First-principles data

Pd12Pt3Ag in P4/mmm
functional: r²SCAN
abs(m_spin) on Pd (SOC): 0.27 Bohr magnetons
abs(m_spin) on Pt (SOC): 0.30 Bohr magnetons
total spin magnetization with SOC: 3.97 μB per formula unit

Sn6GaLa3 in Cmmm, no. 65
functional: r²SCAN
rigidity modulus: 28.4 GPa
elastic modulus: 72.7 GPa
lateral contraction ratio ν: 0.28
density: 7.05 g/cc
bulk modulus B: 54.1 GPa
universal elastic anisotropy index: 0.78

Ca6SbO8 in Fm-3m, no. 225
functional: r²SCAN
interband imaginary permittivity ε″ at 0.5 eV: 0.00
interband imaginary permittivity ε″ at 0.75 eV: 0.00
interband imaginary permittivity ε″ at 1 eV: 0.00
interband imaginary permittivity ε″ at 1.25 eV: 0.00
interband imaginary permittivity ε″ at 1.5 eV: 0.00
interband imaginary permittivity ε″ at 2 eV: 0.36

PbFCl-type gadolinium oxide chloride
functional: HSE
theoretical direct gap Eg^dir: 6.15 eV

Al5Mn2 in P63/mmc, no. 194
functional: r²SCAN
stiffness coefficient c11: 193 GPa
stiffness coefficient c12: 63.1 GPa
stiffness coefficient c13: 52.9 GPa
stiffness coefficient c33: 207 GPa
stiffness coefficient c44: 84.2 GPa

Sn3Ni4Sr2Ge in P-4m2, no. 115
functional: r²SCAN
Ni 3d electron count per atom (filled states): 9.0
centroid of the occupied Ni 3d PDOS (EF = 0): -1.70 eV
Sn 5s electron count per atom (filled states): 1.6
centroid of the occupied Sn 5s PDOS (EF = 0): -7.61 eV
Sn 5p electron count per atom (filled states): 3.2
centroid of the occupied Sn 5p PDOS (EF = 0): -2.74 eV

GaZn3Ir2Ca2 in Cm, no. 8
functional: r²SCAN
stiffness coefficient c44: 52.9 GPa
stiffness coefficient c55: 23.0 GPa
stiffness coefficient c66: 24.8 GPa
stiffness coefficient c15: -2.8 GPa
stiffness coefficient c25: -0.3 GPa
stiffness coefficient c35: -1.8 GPa

TaZrLaN3 in P21/m, no. 11
functional: r²SCAN
volume: 13.3 Å³/atom

InRhBa3 in C2/m, no. 12
functional: r²SCAN
worst-axis resistivity scaling figure of merit ρ0 × λ: 85.5 ×10⁻¹⁶ Ω m²

Sc6IrSn2 in P-62m
functional: r²SCAN
DOS(EF): 0.68 per eV per atom

CsPbC2O6 in C2/c, no. 15
functional: r²SCAN
C 2p electron count per atom (filled states): 1.4
centroid of the occupied C 2p PDOS (EF = 0): -6.40 eV
O 2p electron count per atom (filled states): 4.7
centroid of the occupied O 2p PDOS (EF = 0): -3.64 eV

FeRb2I4 in P21, no. 4
functional: r2SCAN+U+rVV10
stiffness coefficient c11: 17.2 GPa
stiffness coefficient c12: 5.7 GPa
stiffness coefficient c13: 9.3 GPa
stiffness coefficient c22: 16.2 GPa
stiffness coefficient c23: 8.3 GPa
stiffness coefficient c33: 21.1 GPa

Al2CoZr3Hf3 in P-62m, no. 189
functional: r²SCAN
worst-axis resistivity scaling figure of merit ρ0 × λ: 23.4 ×10⁻¹⁶ Ω m²
spin polarization of the current: 9 %

In2Ni3Sr in P6/mmm, no. 191
functional: r²SCAN
interband imaginary permittivity ε″ at 0.5 eV: 49
interband imaginary permittivity ε″ at 0.75 eV: 47
interband imaginary permittivity ε″ at 1 eV: 51
interband imaginary permittivity ε″ at 1.25 eV: 22
interband imaginary permittivity ε″ at 1.5 eV: 15
interband imaginary permittivity ε″ at 2 eV: 7.8

Rb2LiGaBr6 in Fm-3m
functional: HSE
theoretical electronic band gap: 2.42 eV

Zr2Ir2SbAs in Pm
functional: r²SCAN
ΔHf: -1.07 eV/atom

AlMgBa in C2/m, no. 12
functional: r²SCAN
bare plasma frequency ωpl: 2.68 eV
vF,rms: 3.81 ×10⁵ m/s
ρ0λ product: 28.4 ×10⁻¹⁶ Ω m²
lowest plasma frequency ωp: 1.91 eV
maximum plasma frequency: 3.16 eV
ρλ product along the best axis: 20.7 ×10⁻¹⁶ Ω m²

Ca3Al11 in Immm
functional: r²SCAN
remark: metallic, and in good metals electrons carry most of the heat
bulk-to-shear modulus ratio: 1.85
longitudinal sound velocity vL: 6.61 km s⁻¹
shear-wave speed cs: 3.71 km s⁻¹
average sound speed v_avg: 4.13 km s⁻¹
Debye temperature: 451 K
κph,min: 1.1 W/(m K)

NbOF3 in Cmcm
functional: r2SCAN+rVV10
c-axis hole effective mass: 0.57 m_0
mh* (∥ b): 2.8 m_0

Pd6Ge2S in P-62m, no. 189
functional: r²SCAN
average Bader volume of Pd: 15.6 Å^3
average Bader volume of Ge: 13.2 Å^3
average Bader volume of S: 14.5 Å^3

RuScAs in Ima2, no. 46
functional: r²SCAN
volume: 16.1 Å³/atom

LaAcO2Se in I4mm
functional: r2SCAN shifted to the HSE06 gap
no(589 nm): 2.41
real part of the refractive index for E ∥ c at 589 nm: 2.30

ZnPt4Y2Si3 in P-4m2, no. 115
functional: r²SCAN
reflectance (λ = 450 nm): 38 %
reflectance (λ = 550 nm): 45 %
reflectance (λ = 633 nm): 54 %
reflectance (λ = 650 nm): 56 %

NpAc2Rb2S6 in C2/m, no. 12
functional: r2SCAN+rVV10
nearest-neighbour bond length d(Np–S): 2.71 Å
nearest-neighbour bond length d(Ac–S): 2.97 Å
nearest-neighbour bond length d(Rb–S): 3.36 Å